Computed values

crystal & symmetry & functional & result \\
\hline
trigonal SrFeIrO6 & No. 149 & HSE & computed band gap E_g 1.78 eV \\
tetragonal Sc9Hf2Zr & No. 123 & r²SCAN & elastic stiffness constant C11 103 GPa; elastic stiffness constant C12 32.9 GPa; elastic stiffness constant C13 54.3 GPa; elastic stiffness constant C33 85.0 GPa; elastic stiffness constant C44 44.4 GPa; elastic stiffness constant C66 49.6 GPa \\
Sr3Pt7Al2 & R-3m & r²SCAN & PDOS(E_F) of strontium 4d orbitals per eV per atom of Sr 0.28; PDOS(E_F) of platinum 5d orbitals per eV per atom of Pt 0.28; PDOS(E_F) of aluminum 3p orbitals per eV per atom of Al 0.39 \\
monoclinic Rb2Gd4Cu4S9 & No. 12 & r²SCAN & elastic stiffness constant C46 -0.1 GPa \\
monoclinic NH4SbF6 & No. 15 & r2SCAN+rVV10 & effective electron mass at 16° to the ab-plane normal 0.81 mₑ; electron effective mass along b 0.82 mₑ; m_e* at 16° from a 0.83 mₑ \\
GdTa3O9 & Pnma & r²SCAN & slope of ln(magnetic moment) vs. ln(volume) 0.02; K 183 GPa \\
monoclinic ScHf5N6 & No. 12 & r²SCAN & elastic stiffness constant C11 491 GPa; elastic stiffness constant C12 150 GPa; elastic stiffness constant C13 170 GPa; elastic stiffness constant C22 490 GPa; elastic stiffness constant C23 179 GPa; elastic stiffness constant C33 460 GPa \\
cubic Zr3Zn & No. 223 & r²SCAN & 4d-projected electron count per Zr site in the occupied bands 3.3; normalized first moment of the occupied Zr 4d projected density of states about E_F -1.23 eV; 3d-projected electron count per Zn site in the occupied bands 9.9; normalized first moment of the occupied Zn 3d projected density of states about E_F -6.84 eV \\
orthorhombic TiNb3Ga4 & No. 31 & r²SCAN & volume per atom 16.2 Å3/atom \\
MgCdSe2 & Pmn21 & HSE & computed min. direct gap 1.92 eV; computed fundamental gap including spin–orbit effects 1.88 eV \\
Mn3CoRh2As3 & Amm2 & r²SCAN & magnetic moment per atom 1.15 Bohr magnetons per atom \\
orthorhombic Y10NiSb5 & No. 26 & r2SCAN+rVV10 & net spin moment with SOC 2.34 μB per formula unit \\
rhombohedral La8As3PTe4 & No. 166 & r2SCAN+rVV10 & mean Bader charge on lanthanum atoms 1.59 e; mean Bader charge on arsenic atoms -1.81 e; mean Bader charge on phosphorus atoms -1.89 e; mean Bader charge on tellurium atoms -1.35 e \\
Cs3Bi7Se12 & Cm & r2SCAN+rVV10 & bulk modulus divided by modulus of rigidity 1.78; longitudinal sound velocity v_L 2.93 km s⁻¹; shear sound velocity 1.66 km s⁻¹; Debye sound velocity v_D 1.85 km s⁻¹; Debye characteristic temperature 172 K; minimum phonon thermal conductivity 0.34 W/(m·K) \\
hexagonal Ce3Au2Sb3 & No. 194 & r2SCAN+rVV10 & maximum local spin magnetic moment μ_spin within a sphere 1.07 μB \\
triclinic SrZnCr(PO4)2 & No. 2 & r2SCAN+U & T_MFA 242 K; Curie–Weiss θ -239 K; width of the magnon spectrum 11 meV; maximum spin-wave velocity 4.2 km s⁻¹ \\